Computed values

| formula | case | functional | remark | base-10 logarithm of the equilibrium fractional coverage of the intact adsorbate at 250 °C, without reactions |
|---|---|---|---|---|
| clean Ru(0001) surface | TiCl4 adsorbed on a full inhibitor layer of aniline (bound by aniline → C6H6N* + ½ H2; 1.9 per nm²), 1.57 nm² cell, gas at 10 Pa | transition-state theory on optB88-vdW//r2SCAN+rVV10 | not checked against measurements; with estimated vibrations | 0.0 |